First-principles data

Calculations on Ni₂InSn (P-6m2) with RPA@r2SCAN yield an energy of mixing from NiSn and NiIn in the P63/mmc structure of -1.944 meV/atom.